Computed values

r²SCAN+rVV10 gives (-111) surface of hydroxylated monoclinic ZrO2, 4.5 bridging OH groups per nm², following adsorption of 6.0 HF per nm² (1.33 nm² surface cell) (remark: a rebuilt layer, which a real surface needn't reach; from a provisional projection) a ⟨ICOHP⟩ of H–O bonds, added H bound to 1 O of -9.05 eV and an ICOBI-derived mean bond order of H–O bonds formed by added H having 1 O in the first coordination shell of 0.73. r²SCAN+rVV10 gives hydroxylated monoclinic HfO2(-111) (2.3 terminal + 2.3 bridging OH nm⁻²) after adsorbing 4.6 HCl nm⁻² (1.31 nm² surface cell) (remark: from a provisional projection) a ⟨ICOHP⟩ of H–O bonds, added H bound to 1 O of -8.77 eV and an ICOBI-derived mean bond order of H–O bonds formed by added H having 1 O in the first coordination shell of 0.70. r²SCAN+rVV10 gives initially bare wurtzite ZnO(10-10), after adsorbing 1.5 HCl per nm² (1.34 nm² cell) (remark: from a provisional projection) a ⟨ICOHP⟩ of H–O bonds, added H bound to 1 O of -9.07 eV and an ICOBI-derived mean bond order of H–O bonds formed by added H having 1 O in the first coordination shell of 0.72. r²SCAN+rVV10 predicts that the initially bare amorphous InGaZnO4 surface at an adsorbed HBr coverage of 12.0 nm⁻² (1.16 nm² surface cell) (remark: a rebuilt layer, which a real surface needn't reach; from a provisional projection; one patch of a glass that a learned potential made) has a ⟨ICOHP⟩ of H–O bonds, added H bound to 1 O of -8.89 eV and an ICOBI-derived mean bond order of H–O bonds formed by added H having 1 O in the first coordination shell of 0.72.